MgCdS₂ (P4̄m2), carbon replacing sulfur (C_S) by the study of a defect (r²SCAN, against HSE06's band edges) -> ΔHf of the defect at EF = E_VBM + Eg/2 in its most favorable growth limit 5.14 eV
CuBC₄N₄ (copper(I) tetracyanoborate) (P4̄3m), native nitrogen interstitial (Nᵢ) by the study of a defect (r²SCAN, against HSE06's band edges) -> ΔHf of the defect at EF = E_VBM + Eg/2 in its most favorable growth limit 1.30 eV, energy to form the interstitial from its elemental reservoir at a mid-gap Fermi level 1.30 eV
Y₄Al₄O₁₁ (P1), calcium replacing yttrium (Ca_Y) by the study of a defect (r²SCAN, against HSE06's band edges, with one trapped carrier's self-interaction removed) -> ΔHf of the defect at EF = E_VBM + Eg/2 in its most favorable growth limit -0.77 eV
B (boron) (Pnnm), silver substitutional (Ag_B) by the study of a defect (r²SCAN, against HSE06's band edges) -> ΔHf of the defect at EF = E_VBM + Eg/2 in its most favorable growth limit 4.78 eV
CO₂ (carbon dioxide) (P4₂/mnm), interstitial hydrogen atom (Hᵢ) by the study of a defect (r²SCAN+rVV10, against HSE06's band edges) -> ΔHf of the defect at EF = E_VBM + Eg/2 in its most favorable growth limit 2.62 eV
Cu₂CdSnSe₃S (Cm), interstitial hydrogen atom (Hᵢ) by the study of a defect (r²SCAN, against HSE06's band edges) -> ΔHf of the defect at EF = E_VBM + Eg/2 in its most favorable growth limit 1.30 eV
MgGa₂SiN₄ (I4̄2m), native nitrogen interstitial (Nᵢ) by the study of a defect (r²SCAN, against HSE06's band edges) -> ΔHf of the defect at EF = E_VBM + Eg/2 in its most favorable growth limit 5.38 eV, energy to form the interstitial from its elemental reservoir at a mid-gap Fermi level 4.35 eV
Ag₂ZnIn₂S₅ (Cm), interstitial phosphorus atom (Pᵢ) by the study of a defect (r²SCAN, against HSE06's band edges) -> ΔHf of the defect at EF = E_VBM + Eg/2 in its most favorable growth limit 2.08 eV, energy to form the interstitial from its elemental reservoir at a mid-gap Fermi level 2.03 eV
marcasite iron ditelluride (Pnnm), platinum replacing iron (Pt_Fe) by the study of a defect (r²SCAN, against HSE06's band edges) -> ΔHf of the defect at EF = E_VBM + Eg/2 in its most favorable growth limit 0.99 eV
Cu₂CdSnSe₂S₂ (C2), interstitial silver atom (Agᵢ) by the study of a defect (r²SCAN, against HSE06's band edges) -> ΔHf of the defect at EF = E_VBM + Eg/2 in its most favorable growth limit 1.12 eV, energy to form the interstitial from its elemental reservoir at a mid-gap Fermi level 1.12 eV
GeSiO₄ (P3₁21), chromium replacing germanium (Cr_Ge) by the study of a defect (r²SCAN, against HSE06's band edges) -> ΔHf of the defect at EF = E_VBM + Eg/2 in its most favorable growth limit 0.87 eV
orthorhombic ruthenium sesquisilicide, interstitial phosphorus atom (Pᵢ) by the study of a defect (r²SCAN, against HSE06's band edges) -> ΔHf of the defect at EF = E_VBM + Eg/2 in its most favorable growth limit 2.30 eV, energy to form the interstitial from its elemental reservoir at a mid-gap Fermi level 1.84 eV
In₇AlSb₈ (F4̄3m), cobalt replacing aluminum (Co_Al) by the study of a defect (r²SCAN+rVV10, against HSE06's band edges) -> ΔHf of the defect at EF = E_VBM + Eg/2 in its most favorable growth limit 1.63 eV, defect formation energy at mid-gap on the lowest-energy site under the most favorable growth conditions 1.63 eV
Ti3SnO8 (Immm), V on Ti's site by the study of a defect (r²SCAN, against HSE06's band edges) -> ΔHf of the defect at EF = E_VBM + Eg/2 in its most favorable growth limit -0.11 eV, defect formation energy at mid-gap on the lowest-energy site under the most favorable growth conditions -0.14 eV
Ag₂CdSnSe₂S₂ (C2), iron replacing tin (Fe_Sn) by the study of a defect (r²SCAN+rVV10, against HSE06's band edges) -> ΔHf of the defect at EF = E_VBM + Eg/2 in its most favorable growth limit 1.02 eV
Zn₃TeSe₂ (Cc), interstitial iron atom (Feᵢ) by the study of a defect (r²SCAN+rVV10, against HSE06's band edges) -> ΔHf of the defect at EF = E_VBM + Eg/2 in its most favorable growth limit 2.35 eV, energy to form the interstitial from its elemental reservoir at a mid-gap Fermi level 2.35 eV
chalcopyrite ZnGeP2 (I-42d), Fe on Ge's site by the study of a defect (r²SCAN, against HSE06's band edges) -> ΔHf of the defect at EF = E_VBM + Eg/2 in its most favorable growth limit 1.24 eV
AgCu₃In₄Te₈ (P1), interstitial cobalt atom (Coᵢ) by the study of a defect (r²SCAN+rVV10, against HSE06's band edges) -> ΔHf of the defect at EF = E_VBM + Eg/2 in its most favorable growth limit 1.76 eV, energy to form the interstitial from its elemental reservoir at a mid-gap Fermi level 1.76 eV
Ca4GeN4 (P21/c), interstitial Co by the study of a defect (r²SCAN, against HSE06's band edges) -> ΔHf of the defect at EF = E_VBM + Eg/2 in its most favorable growth limit 1.79 eV, energy to form the interstitial from its elemental reservoir at a mid-gap Fermi level 1.69 eV
Cd3Te2S (P3m1), In on Cd's site by the study of a defect (r²SCAN+rVV10, against HSE06's band edges) -> ΔHf of the defect at EF = E_VBM + Eg/2 in its most favorable growth limit -0.28 eV
KV₃O₈ (potassium trivanadate) (P2₁/m), potassium vacancy (Vac_K) by the study of a defect (r²SCAN, against HSE06's band edges) -> ΔHf of the defect at EF = E_VBM + Eg/2 in its most favorable growth limit 1.51 eV
BaSiO₃ (barium metasilicate) (R3̄m), nitrogen replacing oxygen (N_O) by the study of a defect (r²SCAN, against HSE06's band edges) -> ΔHf of the defect at EF = E_VBM + Eg/2 in its most favorable growth limit 1.24 eV
dolomite-type CaSn(BO₃)₂, oxygen vacancy (V_O) by the study of a defect (r²SCAN, against HSE06's band edges) -> ΔHf of the defect at EF = E_VBM + Eg/2 in its most favorable growth limit 2.29 eV
SbAs₃Te₆ (P2₁/m), interstitial nickel atom (Niᵢ) by the study of a defect (r²SCAN+rVV10, against HSE06's band edges) -> ΔHf of the defect at EF = E_VBM + Eg/2 in its most favorable growth limit 0.96 eV, energy to form the interstitial from its elemental reservoir at a mid-gap Fermi level 0.10 eV